Calculated properties

compound & space group & case & method & remark & result \\
\hline
PbCdSeTe & R3m & - & PBEsol & - & volume per atom 27.4 Å³/atom \\
TeO2 & P43212 & neutral O vacancy, 24-atom cell, Te-rich & WC & doubtful: it includes the strain energy of another functional's geometry & energy of formation 1.05 eV \\
Ta$_{2}$NbAl$_{9}$ & C2/m & - & LDA & - & ΔH$_{f}$ -0.37 eV atom⁻¹ \\
ordered In$_{0.5}$Ga$_{0.5}$AlO$_{3}$ & P1 & - & mBJ & - & effective mass of electrons 0.41 m_e \\